DFT results

At the DFT-r2SCAN level, Nb2MgO6(110) (P42/mnm, tetragonal) shows a VBM depth below vacuum of 7.5 eV.
According to r2SCAN+rVV10, ordered Mg0.5Hg0.5SnP2(100) (I-4, tetragonal) has a VBM depth below vacuum of 5.3 eV.
According to r2SCAN+rVV10, GeIrSe(001) (Pbca, orthorhombic) has a VBM depth below vacuum of 5.7 eV.
According to r2SCAN+U, VK3O4(011) (Pnma, orthorhombic) has a VBM depth below vacuum of 4.6 eV.